Computed values

We ran r2SCAN+rVV10 on the (2 1 1) surface of tetragonal rubidium hydrosulfide [I4/m] and found that its E_surf is 0.3 J m⁻².

When the (0 0 1) surface of monoclinic Ta₁₆PbSr₇O₄₈ [Cm] is calculated with r2SCAN, the E_surf is 1.3 J m⁻².

We ran r2SCAN on the (3 0 1) surface of tetragonal Pt₈Zr [I4/mmm] and found that its E_surf is 1.8 J m⁻².

We ran r2SCAN+rVV10 on the (101) surface of Sn4SbTe3 [I4/mmm] and found that its E_surf is 0.4 J m⁻².

We ran r2SCAN on the (210) surface of C15 YIr2 [Fd-3m] and found that its E_surf is 2.2 J m⁻².

We ran r2SCAN+rVV10 on the (2 1 1) surface of tetragonal Sn₂GaNb₅ [I4/mcm] and found that its E_surf is 2.3 J m⁻².

We ran r2SCAN on the (2̄ 1 2) surface of triclinic Pd₁₃B₂ [P1̄] and found that its E_surf is 1.7 J m⁻².

We ran r2SCAN on the (101̄1) surface of trigonal Ru₃V₂Mg [P3̄m1] and found that its E_surf is 2.7 J m⁻².

We ran r2SCAN+rVV10 on the (101̄0) surface of hexagonal InY₂Se [P6₃/mmc] and found that its E_surf is 0.8 J m⁻².

We ran r2SCAN+rVV10 on the (321) surface of Ta3Sn [Pm-3n] and found that its E_surf is 2.5 J m⁻².

We ran r2SCAN+rVV10 on the (001) surface of Ti4CoN2 [C2/m] and found that its E_surf is 1.8 J m⁻².

When the (112̄0) surface of rhombohedral Ti₃N₂ [R3̄c] is calculated with r2SCAN, the E_surf is 2.7 J m⁻².

When the (101̄0) surface of hexagonal Al₃AuNb₂ [P6₃/mmc] is calculated with r2SCAN, the E_surf is 2.0 J m⁻².

We ran r2SCAN on the (202̄3) surface of hexagonal GaNb₄C₂ [P6₃/mmc] and found that its E_surf is 2.6 J m⁻².

We ran r2SCAN on the (001) surface of Fe2Co5Ge [Pbam] and found that its E_surf is 2.2 J m⁻².

We ran r2SCAN+rVV10 on the (1 1 0) surface of monoclinic CdHg₂Se₃ [Cc] and found that its E_surf is 0.4 J m⁻².